DFT results

Q: What does r²SCAN ΔSCF on r²SCAN+rVV10 geometries give for a surface Ru atom (bonded to H, 6 Al and 4 Ru; level with the adsorbate-free surface's top heavy atom) beside reacted RuCp2 (split into C10H9Ru (on Al and Ru) and H (on Ru)) on bare RuAl(110) (coverage 1.00 per nm²) (remark: its lab check passed, but had no case like this; other products may be lower)?
A: The Ru 3d5/2 binding energy shift relative to the substrate peak is -0.07 eV, the initial-state contribution to the Ru 3d5/2 core-level shift relative to the substrate peak is 0.06 eV and the relaxation contribution to the Ru 3d5/2 chemical shift with respect to the substrate peak is -0.13 eV.

Task: estimate the HSE06 ΔSCF on r²SCAN+rVV10 geometries result for a Ru atom (in C8H10O2Ru; bonded to 6 C, and to O of the surface) of the adsorbed product of the step Ru(dmbd)(CO)3 → Ru(dmbd)(CO)2* + CO (dmbd = 2,3-dimethylbutadiene) on hydroxylated α-Al2O3(0001), with 15.3 bridging OH per nm² (coverage 0.73 per nm²) (remark: not checked against measurements; the product may have lower forms; less sure for a transition metal in a compound).
Answer: core-level Ru 3d5/2 binding-energy shift (relative to Ru bonded to 7 C in gaseous Ru(dmbd)(CO)3) -1.54 eV

Q: What does r²SCAN ΔSCF on r²SCAN+rVV10 geometries give for a Ru atom (in C14H17Ru; bonded to 10 C) of the adsorbed product of the step Ru(EtCp)2 → C14H17Ru* + H* (Ru(EtCp)2 dissociates at a C-H bond of an ethyl's CH3) on bare Ir(111) surface (surface coverage 0.98 nm⁻²) (remark: not checked against measurements; the product may have lower forms; a charge-transfer final state, so the main line may lie higher; less sure for a transition metal in a compound)?
A: The core-level Ru 3d5/2 binding-energy shift (relative to Ru bonded to 10 C in gaseous Ru(EtCp)2, after adding the adsorbate-free surface's work function) is 0.25 eV and the final-state (screening) part of the Ru 3d5/2 shift (relative to Ru bonded to 10 C in gaseous Ru(EtCp)2, after adding the adsorbate-free surface's work function) is -1.83 eV.

Task: estimate the RPBE ΔSCF on r²SCAN+rVV10 geometries result for a Ru atom (bonded to 4 C, and to 4 Mo of the surface) of intact adsorbed RuCp2 on bare Mo(110) surface (surface coverage 0.89 nm⁻²) (remark: not checked against measurements; partly dissociated, with a bond stretched by over 18%; less sure for a transition metal in a compound).
Answer: core-level Ru 3d5/2 binding-energy shift (relative to Ru bonded to 10 C in gaseous RuCp2, after adding the adsorbate-free surface's work function) -1.71 eV

Task: estimate the RPBE ΔSCF on r²SCAN+rVV10 geometries result for a Ru atom (in C5H5Ru; bonded to 5 C, and to 4 Pt of the surface) of the adsorbed product of the step RuCp2 → Ru(C5H5)* + C5H5* on bare Pt(111) surface (surface coverage 0.94 nm⁻²) (remark: not checked against measurements; the program warned about the relaxation's electronic state; the product may have lower forms; less sure for a transition metal in a compound).
Answer: core-level Ru 3d5/2 binding-energy shift (relative to Ru bonded to 10 C in gaseous RuCp2, after adding the adsorbate-free surface's work function) -0.46 eV

Q: What does r²SCAN ΔSCF on r²SCAN+rVV10 geometries give for a Ru atom (in C5H5Ru; bonded to 5 C, and to 3 Ru of the surface) of the adsorbed product of the step RuCp2 → Ru(C5H5)* + C5H5* on bare Ru(0001) surface (surface coverage 0.99 nm⁻²) (remark: not checked against measurements; the product may have lower forms; less sure for a transition metal in a compound)?
A: The core-level Ru 3d5/2 binding-energy shift (relative to Ru bonded to 10 C in gaseous RuCp2, after adding the adsorbate-free surface's work function) is -0.91 eV, the initial-state part of the Ru 3d5/2 shift (relative to Ru bonded to 10 C in gaseous RuCp2, after adding the adsorbate-free surface's work function) is 2.31 eV and the final-state (screening) part of the Ru 3d5/2 shift (relative to Ru bonded to 10 C in gaseous RuCp2, after adding the adsorbate-free surface's work function) is -3.22 eV.

Task: estimate the PBEsol ΔSCF on r²SCAN+rVV10 geometries result for a Ru atom (in C8H10O2Ru; bonded to 6 C, and to Rh of the surface) of the adsorbed product of the step Ru(dmbd)(CO)3 → Ru(dmbd)(CO)2* + CO* (dmbd = 2,3-dimethylbutadiene) on bare Rh(111) surface (surface coverage 1.01 nm⁻²) (remark: not checked against measurements; the product may have lower forms; less sure for a transition metal in a compound).
Answer: core-level Ru 3d5/2 binding-energy shift (relative to Ru bonded to 7 C in gaseous Ru(dmbd)(CO)3, after adding the adsorbate-free surface's work function) -1.91 eV